hexagonal TaSSe in P63mc, at 1 GPa
functional: rev-vdW-DF2
D(E) averaged from about 0.2 eV below to about 0.2 eV above EF: 0.828 states/eV per atom

orthorhombic Ru3VZr2Si3 in Amm2, biaxial ε∥ = -2.4%, (001) plane
functional: DFT (PBE)
D(E) averaged from about 0.2 eV below to about 0.2 eV above EF: 0.680 states/eV per atom
spin polarisation of the electronic states near the Fermi level: 1.37 %
maximum site-projected spin moment: 0.391 μ_B
energy difference ΔE with respect to the unstrained lattice: 19.74 meV per atom
half-trace of the in-plane stress tensor (compression negative): -8.465 GPa

tetragonal Nb2Ta2HfN5 in I4mm, biaxial ε∥ = -0.8%, (001) plane
functional: DFT (PBEsol)
remark: doubtful
D(E) averaged from about 0.2 eV below to about 0.2 eV above EF: 0.340 states/eV per atom
energy difference ΔE with respect to the unstrained lattice: 3.725 meV per atom

trigonal Al3NiCu in P3m1, using the PtNiAl3 cell parameters
functional: DFT (PBE)
D(E) averaged from about 0.2 eV below to about 0.2 eV above EF: 0.209 states/eV per atom
direction-averaged Drude plasma frequency: 5.562 eV
in-plane Drude plasma frequency: 5.898 eV
ħω_p,c: 4.821 eV
ρ0λ averaged over transport directions: 14.85 10⁻¹⁶ Ω m²
ρ0λ within the basal plane: 13.34 10⁻¹⁶ Ω m²